DFT results

DFT (r2SCAN) run on Ni₂TlS₂, thin (101)-oriented layer, about 7 Å thick finished: N(E) within ~0.2 eV of EF = 0.893 states/eV per atom
DFT (LDA) run on Ni2MnFe (P4/mmm) finished: N(E) within ~0.2 eV of EF = 0.959 states/eV per atom, average band velocity magnitude at EF = 2.901 10⁵ m/s, spin polarization near the Fermi level = -27.93 %, highest spin magnetic moment among all atomic sites = 3.196 μB
DFT (PBEsol) run on HfTi₂, thin (100)-oriented layer, about 7 Å thick ({111} on the underlying cubic axes), with Ta for the outermost Ti finished: N(E) within ~0.2 eV of EF = 1.522 states/eV per atom
DFT (PBE) run on VMoNi₄(100) surface (C2/m, No. 12), 6.3 Å film finished: N(E) within ~0.2 eV of EF = 0.934 states/eV per atom
DFT (PBEsol) run on YInN2 (P4/mmm) (remark: doubtful) finished: N(E) within ~0.2 eV of EF = 0.038 states/eV per atom
DFT (PBE) run on L10-ordered MnGa(110) surface, 9.4 Å film finished: N(E) within ~0.2 eV of EF = 0.700 states/eV per atom, spin polarization near the Fermi level = -5.41 %, highest spin magnetic moment among all atomic sites = 3.041 μB
DFT (LDA) run on Ag(311) surface, 12.5 Å film finished: N(E) within ~0.2 eV of EF = 0.264 states/eV per atom
DFT (PBEsol) run on tetragonal LaC2 (I4/mmm), (110) surface, 11.0 Å film finished: N(E) within ~0.2 eV of EF = 0.351 states/eV per atom
revPBE run on Fe3Ge (Pm-3m), (111) surface, 6.2 Å film (remark: doubtful) finished: N(E) within ~0.2 eV of EF = 0.605 states/eV per atom, spin polarization near the Fermi level = -38.21 %
DFT (LDA) run on SnBi, thin (001)-oriented layer, about 10 Å thick, with Zn for the outermost Sn (remark: doubtful) finished: N(E) within ~0.2 eV of EF = 0.572 states/eV per atom
DFT (LDA) run on Ag₂CuAl₂(010) surface (Immm, No. 71), 3.9 Å film finished: N(E) within ~0.2 eV of EF = 0.535 states/eV per atom
DFT (PBE) run on ScCd₃(0001) surface (P6₃/mmc, No. 194), 7.4 Å film (remark: doubtful) finished: N(E) within ~0.2 eV of EF = 0.579 states/eV per atom
DFT (LDA) run on B32 LiZn(111) surface, 7.1 Å film (remark: doubtful) finished: N(E) within ~0.2 eV of EF = 0.329 states/eV per atom
DFT (PBE) run on C54-TiSi₂(001) surface, 4.2 Å film finished: N(E) within ~0.2 eV of EF = 0.749 states/eV per atom
DFT (r2SCAN) run on Ni2MnGa (I4/mmm), (100) surface, 7.5 Å film finished: N(E) within ~0.2 eV of EF = 0.557 states/eV per atom, spin polarization near the Fermi level = -20.43 %, highest spin magnetic moment among all atomic sites = 4.111 μB
DFT (PBE) run on Cu3Au-type PdCu₃ finished: N(E) within ~0.2 eV of EF = 0.378 states/eV per atom, average band velocity magnitude at EF = 6.232 10⁵ m/s